Simulation summary

r2SCAN+SOC predicts that hexagonal ZnAuTi$_4$C$_2$ (space group No. 187) has a D(E) averaged from about 0.4 eV below to about 0.4 eV above E$_F$ of 0.629 states/eV per atom.
PBEsol+D3(BJ) gives a neutral Au-on-Bi antisite in CaAuBi (space group R-3m) (24-atom cell) a D(E) averaged from about 0.4 eV below to about 0.4 eV above E$_F$ of 0.222 states/eV per atom.
LDA predicts that monoclinic Al$_3$Ni$_7$ (space group No. 12) has a D(E) averaged from about 0.4 eV below to about 0.4 eV above E$_F$ of 0.757 states/eV per atom.
HSE gives the neutral carbon self-interstitial in hexagonal Cr$_2$W$_2$CN$_3$ (space group No. 187) (32 atoms per supercell) a D(E) averaged from about 0.4 eV below to about 0.4 eV above E$_F$ of 0.352 states/eV per atom.
GGA-PBEsol predicts that Cd substituting for Sr in alpha-Sr2VO4 (space group I4/mmm) (1 in 10) has a D(E) averaged from about 0.4 eV below to about 0.4 eV above E$_F$ of 0.287 states/eV per atom, a spin polarization near E$_F$ of 71.02 %, a total spin moment per cell of 4.215 Bohr magnetons and a max. atomic spin moment m$_s$ of 0.635 Bohr magnetons.
GGA-PBEsol predicts that hafnium on the scandium site in trigonal discandium carbide (Sc$_2$C) (space group No. 164) (1 of 18 replaced) has a D(E) averaged from about 0.4 eV below to about 0.4 eV above E$_F$ of 0.828 states/eV per atom.
HISS predicts that a neutral copper-on-arsenic antisite (3-fold site) in trigonal Zn$_2$Cu$_2$Sr$_3$As$_4$ (space group No. 164) (33 atoms per supercell) has a D(E) averaged from about 0.4 eV below to about 0.4 eV above E$_F$ of 0.172 states/eV per atom.
HSE predicts that iron on the cobalt site in tetragonal CoIr$_2$Nb (space group No. 123) (1 of 8 replaced) has a D(E) averaged from about 0.4 eV below to about 0.4 eV above E$_F$ of 0.288 states/eV per atom.
r2SCAN+rVV10 predicts that a neutral H interstitial in YCu6Ge2 (space group P4/mmm) (36-atom cell) has a D(E) averaged from about 0.4 eV below to about 0.4 eV above E$_F$ of 0.285 states/eV per atom.
r²SCAN gives a neutral Sr interstitial in Sr3LaPd4 (space group P4/mmm) (32-atom cell) a D(E) averaged from about 0.4 eV below to about 0.4 eV above E$_F$ of 0.403 states/eV per atom.
GGA-PBEsol gives germanium on the copper site in orthorhombic dicalcium cuprate (Ca$_2$CuO$_3$) (space group No. 71) (1 of 5 replaced) a D(E) averaged from about 0.4 eV below to about 0.4 eV above E$_F$ of 0.178 states/eV per atom.
r²SCAN gives N substituting for O (5-fold site) in LaFeO3 (space group Pnma) (1 in 24) a D(E) averaged from about 0.4 eV below to about 0.4 eV above E$_F$ of 0.322 states/eV per atom, a spin polarization near E$_F$ of -36.73 %, a total spin moment per cell of 31.56 Bohr magnetons and a max. atomic spin moment m$_s$ of 3.590 Bohr magnetons.
r²SCAN gives ScZr2Au6 (space group C2/m) a D(E) averaged from about 0.4 eV below to about 0.4 eV above E$_F$ of 0.406 states/eV per atom.
r²SCAN gives a neutral Zr vacancy (13-fold site) in Zr4AgZn (space group P4/mmm) (24-atom cell) a D(E) averaged from about 0.4 eV below to about 0.4 eV above E$_F$ of 0.755 states/eV per atom.
AM05 gives zirconium on the tungsten site in trigonal WTiP$_2$ (space group No. 164) (1 of 9 replaced) a D(E) averaged from about 0.4 eV below to about 0.4 eV above E$_F$ of 0.514 states/eV per atom.
HSE gives tetragonal Pd$_2$CoFeP$_2$ (space group No. 115) a D(E) averaged from about 0.4 eV below to about 0.4 eV above E$_F$ of 0.331 states/eV per atom.